First-principles data

## InGaZnO4 (amorphous, low density, 4.75 g/cm³), O atom (bonded to 2 In and 1 Zn at 1.89 to 2.10 Å), defect-free, melt-quenched sample 5
r2SCAN with semicore states results
remark: such values missed their lab check; a learned potential made the glass
quadrupole coupling C_Q of ¹⁷O: 5.10 MHz